{"formula": "CaGa2SiN4 (100)", "sg": "No. 121", "case": "film thickness 12.3 Å", "xc": "r2SCAN+rVV10", "ionization energy [eV]": 5.6}
{"formula": "AuInSb", "sg": "F-43m", "xc": "PET-OMat-S (machine-learned potential)", "lowest optical phonon at the zone centre (negative if imaginary) [cm⁻¹]": 66.23}
{"formula": "MgZn2Te3", "sg": "No. 4", "case": "Au_Zn (site 1 of 2), site fraction 1/8", "xc": "DFT-r2SCAN", "lattice constant a [Å]": 6.174, "lattice constant b [Å]": 6.213, "lattice constant c [Å]": 9.996, "mean distance from the doped site to its 4 nearest neighbours [Å]": 2.734, "change in volume per atom [%]": 0.420}
{"formula": "InGeBr3", "sg": "R-3", "case": "(10-11) surface, 12.2 Å film", "xc": "DFT-HSE06", "computed band gap [eV]": 2.4}
{"formula": "Mg4ZrAg5 (110)", "sg": "No. 123", "case": "film thickness 4.5 Å", "xc": "r2SCAN+SOC", "remark": "doubtful: it includes the strain energy of another functional's geometry", "surface energy [J/m2]": 1.0}
{"formula": "CsAuZnTe2", "sg": "Cmme", "case": "Hg substituting for Au, 25% Hg", "xc": "DFT-r2SCAN", "lattice constant a [Å]": 6.536, "lattice constant b [Å]": 14.77, "lattice constant c [Å]": 7.455, "mean distance from the doped site to its 2 nearest neighbours [Å]": 3.027, "change in volume per atom [%]": 2.307}
{"formula": "sodium orthothioborate", "sg": "No. 15", "case": "P_S (site 2 of 2), site fraction 1/12", "xc": "DFT-HSE06", "computed widest gap near the Fermi level [eV]": 1.789, "computed gap between filled and empty levels [eV]": 1.789, "net spin moment of the cell [μB]": 1, "largest spin moment on one atom [μB]": 0.267}
{"formula": "CaYS2", "sg": "P4/mmm", "xc": "DFT-HSE06", "computed band gap [eV]": 0.0}
{"formula": "Zr3FeAl3Si2", "sg": "P-62m", "case": "(10-10) surface, 17.1 Å film", "xc": "r2SCAN+rVV10", "surface energy [J/m2]": 1.8}
{"formula": "Sc3SbSe2 (010)", "sg": "No. 15", "case": "film thickness 5.9 Å", "xc": "DFT-HSE06", "remark": "doubtful: it includes the strain energy of another functional's geometry", "surface energy [J/m2]": 0.9}
{"formula": "BaI4", "sg": "P-1", "xc": "DFT-PBEsol", "volume [Å³/atom]": 45}
{"formula": "GaAl7Sb4As4", "sg": "No. 25", "xc": "DFT-HSE06", "density [g/cm³]": 4.180, "mean distance to the nearest neighbour [Å]": 2.533, "lattice constant a [Å]": 4.185, "lattice constant b [Å]": 8.371, "lattice constant c [Å]": 11.86, "mean distance from As to its 4 nearest neighbours [Å]": 2.502}
{"formula": "HfTi2SiC4", "sg": "No. 156", "case": "In_Ti (site 1 of 2), site fraction 1/8", "xc": "DFT-PBEsol", "substitution energy [eV]": 3.8}
{"formula": "Zn5S2SeTe2", "sg": "No. 8", "case": "Cl_S (site 1 of 2), site fraction 1/6", "xc": "DFT-r2SCAN", "computed widest gap near the Fermi level [eV]": 1.483, "computed gap between filled and empty levels [eV]": 0.000}
{"formula": "Al3PAsSb", "sg": "C2221", "case": "Mg substituting for Al (next to 2 P and 2 Sb), 1 in 12", "xc": "GAM", "substitution energy [eV]": 0.3}
{"formula": "RbZnP", "sg": "No. 194", "xc": "optPBE-vdW", "hole mass (harmonic mean over directions) [m_e]": 0.167}